First-principles data

We ran DD-RSH-CAM on a scandium substitutional on barium in Ba3W2O9 (R-3c, No. 167) (1-in-6 replacement) and found that its calculated largest energy gap near the Fermi level is 4.401 eV, its calculated occupied-unoccupied gap is 1.695 eV, its net spin magnetic moment per cell is 1 μ_B and its largest local magnetic moment (spin contribution) is 0.221 μ_B.